| formula | case | theory | remark | thermochemical threshold energy at 0 K [eV] |
|---|---|---|---|---|
| dissociation of an isolated RhF(OH) molecule into Rh(OH) and F⁻ upon capture of a free electron | - | B2GP-PLYP-D3(BJ)//ωB97X-D3(BJ) | not checked against measurements | 0.99 |
| dissociation of an isolated ScHCl₂ molecule into ScCl₂ and H⁻ upon capture of a free electron | - | CCSD(T)//ωB97X-D3(BJ) | not checked against measurements | 2.54 |
| gas-phase dissociative ionization e⁻ + 1,2,4,5-C6H2F4 → C6H2F3 (SMILES Fc1[c]cc(F)c(F)c1) + F⁺ + 2 e⁻ | parent molecule: 1,2,4,5-tetrafluorobenzene | r²SCAN-D4//ωB97X-D3(BJ) | - | 22.73 |
| gas-phase ion-pair dissociation e⁻ + MoF₃Cl₃ → MoF₂Cl₃⁺ + F⁻ + e⁻ | - | CCSD(T)//ωB97X-D3(BJ) | not checked against measurements; some of this molecule's thresholds have a large triples correction | 9.02 |
| I-loss channel forming ZrI₃⁻ in DEA to gaseous ZrI₄ | - | PBE0-D3(BJ)//ωB97X-D3(BJ) | not checked against measurements; a ground state's spin is unsure | 1.59 |
| gas-phase reaction e + RuCl₂(CO)₄ → CO⁺ + RuCl₂(CO)₃ + 2e | - | ωB97M-V//ωB97X-D3(BJ) | not checked against measurements | 15.42 |
| dissociative electron ionisation of an isolated SbOF molecule into SbO⁺, atomic fluorine and 2 outgoing electrons | - | r²SCAN-D4//ωB97X-D3(BJ) | not checked against measurements | 12.91 |
| the gas-phase dissociative ionization e⁻ + Ir(MeCp)(C2H4)2 → Ir(C2H4)2 + MeCp⁺ + 2 e⁻ | - | B2GP-PLYP-D3(BJ)//ωB97X-D3(BJ) | not checked against measurements; a ground state's spin is unsure | 11.93 |